Simulation summary

formula; symmetry; system; theory; remark; result
adsorbed Cl atom on the Si-terminated TaSi2(10-12) surface precovered with 6.5 I atoms/nm²; -; cell cross-section 1.53 nm^2; rev-vdW-DF2; "this method missed its lab check on clean surfaces; the surface itself rearranges; the search may have missed a lower arrangement of the layer"; "adsorption energy E_ads (negative = bound) -2.81 eV; change in adsorption energy relative to the clean surface (positive = weaker binding) 0.81 eV"
monoclinic ZrO2; P21/c; Ge on Zr's site next to interstitial F, charge 0, spin 1/2, about C1 symmetry, nucleus: O with 3 Zr at 2.06 to 2.14 Å, 2.49 Å from the atom with the most spin; HSE06; a lower, rearranged state exists; "¹⁷O Fermi contact term -6.87 MHz; ¹⁷O dipolar hyperfine coupling T (A∥ = a_iso + 2T) -6.17 MHz; oxygen-17 quadrupole coupling constant (QCC) -1.09 MHz; ηQ 0.74; ∫(ρ↑ − ρ↓) dV over the atom's Voronoi cell 0.033 electrons; PAW-sphere s spin population of the atom 0.001 electrons"
diamond-cubic germanium; Fd-3m; F_{i}–V_{Ge} complex, at the measured lattice, charge 0, spin 1/2, about Cs symmetry, nucleus: Ge with 4 Ge at 2.43 to 2.45 Å, 2.43 Å from the atom with the most spin; HSE06; sensitive to the k-mesh; "∫(ρ↑ − ρ↓) dV over the atom's Voronoi cell 0.056 electrons; PAW-sphere s spin population of the atom 0.003 electrons; spin-up minus spin-down p occupation in the atom's PAW sphere 0.019 electrons; d-orbital spin population in the atom's PAW sphere 0.004 electrons"
β-gallium sesquioxide; -; Mo_{Ga} defect, charge +1, spin 1, on the Ga site with 6 O at a mean 2.00 Å, about C1 symmetry, nucleus: Ga with 4 O at 1.82 to 1.87 Å, 3.36 Å from the atom with the most spin; r2SCAN on HSE06 geometries; -; "⁶⁹Ga quadrupolar coupling constant CQ 19.2 MHz; ∫(ρ↑ − ρ↓) dV over the atom's Voronoi cell 0.007 electrons"
an extra S atom in amorphous Ta36Si14N50; -; in one cell, at the most stable site, with nearby atoms Ta 2.43, Ta 2.48, Ta 2.50, Ta 2.64 Å away, without zero-point energy; RPBE on rescaled r2SCAN geometries; "not checked against measurements; a most stable site has a host atom moved to another place, and a lower one may have been missed; a learned potential made the glass"; dissolution energy per atom from gaseous triplet S2 at the most stable site -1.82 eV
Mo(110), with half a layer of O in threefold hollows (2×1); -; one impact of a neutral 15 eV Ar atom, incident along the normal, aimed at a point 0.1 Å from the highest atom, which is O, on a line that passes 0.10 Å from O 1.1 Å above the top and 1.65 Å from Mo at the top, slab at 0 K, depths below the host's highest atom, negative above it; r2SCAN molecular dynamics; one trajectory, not a mean; "potential energy change at 1.3 fs -0.02 eV; potential energy change at 8.9 fs 0.11 eV; potential energy change at 16.7 fs 1.52 eV; potential energy change at 25.7 fs 6.28 eV; potential energy change at 27.9 fs 6.95 eV; potential energy change at 55.3 fs 5.31 eV"
bare Rh(111) surface; -; C atom (bonded to 3 C, and to Rh of the surface) of intact adsorbed Ru(EtCp)2, surface coverage 1.01 nm⁻²; r2SCAN on r2SCAN+rVV10 geometries; partly dissociated, with a bond stretched by over 18%; "C Bader charge (ground state) -0.06 e; Bader charge of C with the core hole (hole charge included) -1.11 e; Bader electrons gained by the adsorbate upon core-hole creation (overestimates the charge transfer) 0.91"
gas-phase dissociative ionization e⁻ + NEtMe2 → NMe2⁺ (rearranged) + C2H5 + 2 e⁻; -; parent molecule: ethyldimethylamine; PBE0-D3(BJ)//ωB97X-D3(BJ); -; thermochemical reaction threshold ΔE(0 K) 8.99 eV
a bilayer of ZrSSe (S-Zr-Se from the bottom) on PtSe2 midway between AbC AbC and AbC BcA stacking; -; sites lettered from the bottom, anions in capitals, strained to a common lattice; HSE06-D3(BJ) on r2SCAN+rVV10 geometries; "not checked against measurements; sensitive to the layer spacing, which this method didn't relax"; total energy referenced to the AbC AbC stacking order 47.44 meV per unit cell
hydroxylated wurtzite ZnO(0001) (5.6 bridging OH/nm²); -; "O atom (in HO2; bonded to H and O, and to Zn of the surface; donating an H bond to O) of the adsorbed product of the step OH* + H2O2 → OOH* + H2O, surface coverage 0.92 nm⁻²"; r2SCAN ΔSCF on r2SCAN+rVV10 geometries; "not checked against measurements; the slab has an unscreened polarization field; the product may have lower forms"; initial-state O 1s core-level shift vs. O bonded to H and O in gas-phase H2O2 -2.10 eV
monoclinic hafnium(IV) oxide; P21/c; V_{O}–Nb_{Hf} complex, charge 0, spin 1/2, on the O site with 4 Hf at a mean 2.20 Å, about C1 symmetry, nucleus: Nb with 6 O at 2.04 to 2.24 Å, part of the defect and with the most spin; PBEsol on HSE06 geometries; not checked against measurements; CQ(⁹³Nb) -77.3 MHz
extra Mn atom in organosilicate glass (SiCOH) with one methyl group to each Si; -; average of the lowest-energy sites of the cells; r²SCAN; "not checked against measurements; the glass is a bond-switching model"; "(2+/+) double donor level above the valence band 2.45 eV; (+/0) donor level above the valence band 2.82 eV"
an extra Ar atom in amorphous Ta36Si14N50; -; mean over cells, without zero-point energy; RPBE on rescaled r2SCAN geometries; "not checked against measurements; one hop may have a higher saddle; the glass itself settled at a site, which makes this unsure; the chain of hops may not join up in DFT; leaves out a cell with no converged saddle; for H in metallic glasses such barriers are mostly above the measured ones; a learned potential made the glass"; activation energy for diffusion 4.53 eV
In-Ga-O in the amorphous phase (In:Ga at. ratio 1:5); -; Ga atom (bonded to 4 O at 1.86 to 1.89 Å), pristine structure from quench run 3; r2SCAN with semicore states; "such values missed their lab check; a learned potential made the glass"; ⁷¹Ga quadrupolar coupling constant C_Q 23.7 MHz
amorphous In-Ga-Zn oxide (In:Ga:Zn = 3:1:1); -; O atom (neighbours Zn at 1.96 Å (which has 3 O), Ga at 1.97 Å (5 O), In at 2.26 Å (6 O), In at 2.28 Å (5 O)), defect-free, quenched sample 8, 1 eV broadening, energy scale calibrated to ZnO's measured peak; r2SCAN with a full core hole; "such values missed their lab check; a learned potential made the glass"; "photon energy at which the O K-edge absorption cross section first reaches 0.25 Mb 531.98 eV; intensity-weighted mean energy of the O K-edge absorption (528–548 eV) 538.43 eV; energy of the 1st of 2 peaks in the oxygen K-edge X-ray absorption spectrum 534.1 eV; energy of the 2nd of 2 maxima in the oxygen K-edge X-ray absorption spectrum 539.2 eV"
zinc-blende gallium monoarsenide; -; Se_{As}–N_{As} complex, charge 0, spin 1/2, about Cs symmetry, nucleus: Se with 4 Ga at 2.53 to 2.70 Å, part of the defect, 2.7 Å from the atom with the most spin; DD-PBE0 on HSE06 geometries; "this charge is never the stable one; the cell is far too small for this state"; ∫(ρ↑ − ρ↓) dV over the atom's Voronoi cell 0.016 electrons
cubic nickel; Fm-3m; (001)[110] shear loading, all other σij = 0; RPBE; "the same calculation in PBEsol missed its lab check; in PBEsol an instability sets in before the peak"; ideal shear strength (ISS) taken as the first peak in true stress 15.7 GPa
α-cristobalite SiO2(101) surface with 4.9 single silanol groups per nm²; -; "band of the umbrella of CH3 bonded to C (mixed with the bend of CH bonded to two C and O; 5 modes per cell) at the reacting site after the step O-SiMe3* + [AlMe2(OiPr)]2 → O-Al2Me3(OiPr)2* + SiMe4 (earlier: SiMe3(NMe2) binds at O-H and loses NMe2 as HNMe2), supercell cross-section 1.6 nm²"; PBEsol; "not checked against measurements; the product may have lower forms; rough, from few k-points"; IR intensity per cell summed over both in-plane directions 99 km/mol
second transition-state structure of H3PO4-mediated Ti-O bond rupture in aqueous TiF3-OSi(OH)3 (Ti silicate cluster); -; "3 further explicit waters, etchant at 1 mol/L, a path on which the metal first binds the new group; at this point: H transfer"; ωB97M-V/SMD//B3LYP-D4; -; "Wiberg bond index (WBI) for the Ti-O bond to the departing group 0.40; intrinsic atomic orbital (IAO) charge on the Ti center 1.62 e; IAO charge on the leaving O -0.92 e"
Ga-Zn-O in the amorphous phase (Ga:Zn at. ratio 1:2); -; "O atom (bonded to 2 Ga and 1 Zn; 2.92 Å from the defect) at interstitial H (charge -1; as H on metal; nearest metals Zn at 1.6 Å, Zn at 1.7 Å, Ga at 2.5 Å, Zn at 2.9 Å and Zn at 2.9 Å)"; r²SCAN; "such values missed their lab check; a learned potential made the glass; usually not the lowest form at this charge; includes a lasting rearrangement of the glass"; "¹⁷O quadrupole coupling constant (C_Q) 5.36 MHz; asymmetry parameter η of the electric field gradient tensor 0.46"
GaN(10-10) terminated with one F per top Ga and one H per top N, after adsorption of 2.0 HF per nm²; -; 0.99 nm^2 surface supercell; r2SCAN+rVV10; -; "VBM of the upper half of the slab vs. vacuum -8.20 eV; LUMO energy of the top half of the slab with respect to the vacuum level -5.26 eV"
wurtzite aluminium nitride; -; N_{i}–Sc_{Al} complex, charge +1, spin 1, about Cs symmetry, nucleus: N with 1 N at 1.26 Å, 2 Al at 1.91 Å and 1 Sc at 2.44 Å, part of the defect, 1.26 Å from the atom with the most spin; HSE06; -; spin-up minus spin-down p occupation in the atom's PAW sphere 0.458 electrons
Ti48B12N40 as a non-crystalline solid; -; generated by melt quenching; r2SCAN on PBEsol geometries; "some light atoms bonded to each other; a learned potential made the glass"; "approximate fraction of the projected DOS at the Fermi energy on Ti atoms 90 %; approximate fraction of the projected DOS at the Fermi energy on B atoms 2 %; approximate fraction of the projected DOS at the Fermi energy on N atoms 7 %"
bilayer of α-In2Se3-type Ga2Te3 (fourfold side up) on α-In2Se3-type Ga2Te3 (fourfold side down) in AbBcA BcAaB stacking; -; atomic planes listed from the bottom, A/B/C for anions and a/b/c for cations; HSE06 on r2SCAN+rVV10 geometries; "not checked against measurements; a layer's own planes slip at some shifts, so it may keep its form only by symmetry"; theoretical energy band gap 0.61 eV